tetragonal BaPdSiGe2 (I4mm, No. 107) by PET-OMat-S (machine-learned potential) → cell volume per atom 22 Å3/atom